Computed values

Task: estimate the RPBE//r2SCAN+rVV10 result for the reaction C8H17S* → C8H16 + SH* at a full inhibitor layer of 1-octanethiol (bound by OctSH → C8H17S* + ½ H2; 5.6 per nm²) on bare TiN(100) (1.78 nm² cell) (remark: r2SCAN+rVV10 missed its lab check on layers' densities and losses).
Answer: activation barrier 2.87 eV, reaction energy (to the adsorbed products) 0.40 eV, reaction energy (to the separated products) -1.70 eV and desorption energy of the gaseous product -2.09 eV

Task: estimate the r2SCAN+rVV10 result for the reaction MoO2Cl2 → MoO2Cl* + Cl* on aminated monoclinic HfO2(001) surface with 3.8 NH2 and 3.8 OH groups per nm² (all in bridging sites) (1.06 nm² of surface per supercell) (remark: this method missed its lab check on barriers; a lower path may exist; the slab has a lower form).
Answer: activation barrier (from the adsorbed state) 0.77 eV and transition-state energy (relative to the separated reactants) -1.15 eV